DFT results

With PBE, we obtain for a Ga(Ag) center in CaAg (space group Cmcm) (1 of 12 replaced) a substitutional energy of -0.07 eV. With PBE, we obtain for a Sr(Na) center (site 2 of 2) in Na2Cd3S4 (space group P-43m) (1 of 8 replaced) (remark: doubtful: it includes the strain energy of another functional's geometry) a substitutional energy of -1.11 eV.